DFT results

When BaPbTi₂O₆ (I4mm) (+1.6% isotropic strain within the (001) plane) is calculated with DFT (LDA) (remark: doubtful), the CBM effective mass is 0.68 m₀.

When beryllium selenate (I-4) is calculated with DFT (LDA), the CBM effective mass is 0.78 m₀.

We ran AM05 on Sc₂InGaO₆ (R3) and found that its CBM effective mass is 0.44 m₀.

When Ba₃SrTa₂O₉ (P-3m1) (+1% isotropic strain within the (11-20) plane) is calculated with AM05, the CBM effective mass is 0.71 m₀.

We ran DFT (LDA) on MgSn3O4 (P4mm) (on the lattice of CdSn3O4) and found that its CBM effective mass is 0.45 m₀.

We ran PBE+D3(BJ) on zinc-blende AlAs (F-43m) (at 3 GPa) and found that its CBM effective mass is 0.31 m₀. As measured, AlAs (F-43m) at ambient pressure has an electron mass of 0.71 m_e (density-of-states, X minimum).

When cubic perovskite SnHfO₃ (at 3 GPa) is calculated with DFT (LDA), the CBM effective mass is 0.24 m₀.

We ran RPBE on Zr₃Si₅C₈ (P3m1) (uniaxial [0001] strain of +2%) and found that its CBM effective mass is 0.84 m₀.

When HfPtS₂Se₂ (Pm) (+4.5% shear, axes [010] and [100]) is calculated with PBE+D3(BJ), the CBM effective mass is 0.51 m₀.

When Cu₃NbSe₂S₂ (Cmm2) (-0.5% isotropic strain within the (001) plane) is calculated with DFT-r2SCAN (remark: doubtful), the CBM effective mass is 1.13 m₀.

When theta-Al2O3 (C2/m) (-4.5% biaxial strain in the (001) plane) is calculated with DFT-PBEsol, the CBM effective mass is 0.40 m₀.

When sodium metathioborate (P2₁/c) (+0.75% isotropic strain within the (001) plane) is calculated with DFT-PBEsol (remark: doubtful), the CBM effective mass is 1.00 m₀.

When BaPbOS (R3m) (uniaxial [0001] strain of -1%) is calculated with DFT-PBE, the CBM effective mass is 0.30 m₀.

We ran DFT-PBEsol on SnSiO₄ (I-4m2) and found that its CBM effective mass is 0.31 m₀.

When NaBaZrBiO₆ (P4/nmm) is calculated with DFT-PBE (remark: doubtful), the CBM effective mass is 0.37 m₀.

We ran DFT (LDA) on Mg2Sc2AlGaO8 (Pm) (+1.6% uniaxial strain along [100]) (remark: doubtful: the differences between the cells may be largely numerical noise or rounding) and found that its CBM effective mass is 0.46 m₀.